Simulation summary

PET-OMat-S (machine-learned potential) gives Al<sub>5</sub>As<sub>2</sub>NP<sub>2</sub> (R3m, no. 160) a Hill shear modulus of 31.46 GPa, a Hill-averaged Young's modulus of 83.66 GPa, an elastic stiffness coefficient c<sub>11</sub> of 115.8 GPa, an elastic stiffness coefficient c<sub>12</sub> of 74.64 GPa, an elastic stiffness coefficient c<sub>13</sub> of 44.49 GPa and an elastic stiffness coefficient c<sub>33</sub> of 181.5 GPa.

r²SCAN gives PtSiZn<sub>2</sub> (P6<sub>3</sub>/mmc, no. 194) (lattice fixed to that of PtZn<sub>2</sub>Al) a phonon-limited basal-plane resistivity at room temperature of 16.45 uOhm cm, a c-axis ρ<sub>e</sub>-ph at room temperature of 59.41 uOhm cm, an electron-phonon interaction constant lambda of 0.437 and an electron MFP at room temperature of 10.04 nm.

GGA-PBEsol predicts that CuGe<sub>2</sub>PdSc (I-4m2, no. 119) ((001) plane strained biaxially by -2.4%) has a lowest zone-center optical phonon frequency (negative if imaginary) of 103.5 cm-1.

r²SCAN predicts that MgZnSSe (R3m) has a length of lattice vector a of 4.002 Å, a lattice parameter c of 39.37 Å, a density ρ of 3.662 g/cc, an avg. NN distance r<sub>NN</sub> of 2.417 Å, a shortest Se–X distance (X in the first shell) of 2.446 Å and a longest center-to-vertex distance in the Se coordination polyhedron of 2.579 Å.